{"compound": "Ni2ScAl", "space_group": "Fm-3m", "system": "r2SCAN structure", "method": "PBEsol + Boltzmann transport with a constant mean free path", "remark": "the same calculation in r2SCAN missed its lab check", "weak-field ordinary Hall coefficient at 295 K [×10⁻¹⁰ m³/C]": 1.27}
{"compound": "ZrBi", "space_group": "Cmcm", "system": "r2SCAN structure, axes a < b < c", "method": "r2SCAN + Boltzmann transport with a constant relaxation time", "remark": "this method missed its lab check on Hall coefficients for a constant mean free path", "ordinary Hall coefficient R0 at 295 K in a weak field parallel to a (negative for electron-like carriers) [×10⁻¹⁰ m³/C]": -5.10, "low-field Hall coefficient R0 for H ∥ b at T = 295 K [×10⁻¹⁰ m³/C]": 6.26, "weak-field ordinary Hall constant at 295 K for a c-axis field (positive if hole-like) [×10⁻¹⁰ m³/C]": 0.118, "ordinary ⟨RH⟩ (295 K, B → 0, orientation average) [×10⁻¹⁰ m³/C]": 0.424}
{"compound": "TaPd", "space_group": "P4/nmm", "system": "r2SCAN structure", "method": "PBEsol + Boltzmann transport with a constant mean free path", "remark": "the same calculation in r2SCAN missed its lab check; a component's sign depends on the scattering that is assumed; so anisotropic that a polycrystal's value can lie far from the mean", "ordinary Hall coefficient R0 at 295 K in a weak field parallel to a (negative for electron-like carriers) [×10⁻¹⁰ m³/C]": 0.073, "weak-field ordinary Hall constant at 295 K for a c-axis field (positive if hole-like) [×10⁻¹⁰ m³/C]": -0.679, "ordinary ⟨RH⟩ (295 K, B → 0, orientation average) [×10⁻¹⁰ m³/C]": -0.177}
{"compound": "niobium indium carbide MAX phase", "system": "r2SCAN structure", "method": "r2SCAN + Boltzmann transport with a constant relaxation time", "remark": "this method missed its lab check on Hall coefficients for a constant mean free path", "ordinary Hall coefficient R0 at 295 K in a weak field parallel to a (negative for electron-like carriers) [×10⁻¹⁰ m³/C]": -4.06, "weak-field ordinary Hall constant at 295 K for a c-axis field (positive if hole-like) [×10⁻¹⁰ m³/C]": -0.143, "ordinary ⟨RH⟩ (295 K, B → 0, orientation average) [×10⁻¹⁰ m³/C]": -2.75}